AuSc₂ (Pnma) was studied in r2SCAN, where its ⟨q_Bader⟩(Sc) equals 1.49 e and its ⟨q_Bader⟩(Au) equals -2.97 e.

IrNiRuTa (Pmmm) was studied in r2SCAN, where its ⟨q_Bader⟩(Ta) equals 1.56 e, its ⟨q_Bader⟩(Ni) equals -0.14 e, its ⟨q_Bader⟩(Ru) equals -0.41 e and its ⟨q_Bader⟩(Ir) equals -1.01 e.

Br₃NPrSm (C2/m) was studied in r²SCAN+rVV10, where its ⟨q_Bader⟩(Pr) equals 2.00 e, its ⟨q_Bader⟩(Sm) equals 1.91 e, its ⟨q_Bader⟩(N) equals -1.76 e and its ⟨q_Bader⟩(Br) equals -0.71 e.

Cu₅Pd₇Y (Imm2) was studied in r2SCAN, where its ⟨q_Bader⟩(Y) equals 1.86 e, its ⟨q_Bader⟩(Pd) equals -0.34 e and its ⟨q_Bader⟩(Cu) equals 0.10 e.

Within r²SCAN+U, CoO₆PdY₂ (P2₁/c) is found to have a ⟨q_Bader⟩(Y) of 2.25 e, a ⟨q_Bader⟩(Co) of 1.43 e, a ⟨q_Bader⟩(Pd) of 1.40 e and a ⟨q_Bader⟩(O) of -1.22 e.

Within r2SCAN, Mg₃N₄SrTi (Cm) is found to have a ⟨q_Bader⟩(Sr) of 1.49 e, a ⟨q_Bader⟩(Mg) of 1.67 e, a ⟨q_Bader⟩(Ti) of 1.94 e and a ⟨q_Bader⟩(N) of -2.11 e.

Within r2SCAN, IrNi₂Pt (P4/mmm) is found to have a ⟨q_Bader⟩(Ni) of 0.38 e, a ⟨q_Bader⟩(Ir) of -0.33 e and a ⟨q_Bader⟩(Pt) of -0.43 e.

CrMnTe₄ (P2/m) was studied in r²SCAN+rVV10, where its ⟨q_Bader⟩(Mn) equals 0.83 e, its ⟨q_Bader⟩(Cr) equals 0.95 e and its ⟨q_Bader⟩(Te) equals -0.45 e.